1. KBa4Bi3O in I4/mcm: r²SCAN and r²SCAN+rVV10 static dielectric constant 15
2. CuCo4GaS8 in F-43m: HSE06 electronic permittivity 10.1, refractive index 3.18, birefringence 0.000, reflectance below the gap 0.272, electronic polarisability 38.9 Å³ per formula unit